First-principles data

Q: What does r²SCAN+rVV10 give for rhombohedral calcium uranate (space group R3̄m, rhombohedral)?
A: The net magnetization is 0.00 μB per atom.

Q: What does r2SCAN give for cubic Ca₂SnSe₄ (space group Fd3̄m, cubic)?
A: The net magnetization is 0.00 μB per atom.

Task: estimate the r2SCAN result for cubic Cs₂Pb₂S₃ (space group I2₁3, cubic).
Answer: net magnetization 0.00 μB per atom

Task: estimate the r2SCAN result for α-protactinium.
Answer: net magnetization 0.00 μB per atom

Q: What does rev-vdW-DF2 give for HgI2-type zinc dichloride?
A: The net magnetization is 0.00 μB per atom.

Task: estimate the r²SCAN+rVV10 result for monoclinic Tl₅P₃O₁₀ (space group C2, monoclinic).
Answer: net magnetization 0.00 μB per atom

Task: estimate the r2SCAN result for hexagonal BaTiGe₃O₉ (space group P6̄c2, hexagonal).
Answer: net magnetization 0.00 μB per atom

Q: What does r²SCAN+D4 give for orthorhombic boron oxyfluoride (space group Pca2₁, orthorhombic)?
A: The net magnetization is 0.00 μB per atom.

Task: estimate the r2SCAN result for rhombohedral RbInO₂ (space group R3̄m, rhombohedral).
Answer: net magnetization 0.00 μB per atom

Task: estimate the r²SCAN+rVV10 result for orthorhombic SrOsO₅ (space group P2₁2₁2₁, orthorhombic).
Answer: net magnetization 0.00 μB per atom

Q: What does r2SCAN give for rhombohedral CdMo₆S₈ (space group R3̄, rhombohedral)?
A: The net magnetization is 0.00 μB per atom.

Q: What does r2SCAN give for monoclinic AlWN₃ (space group Cc, monoclinic)?
A: The net magnetization is 0.00 μB per atom.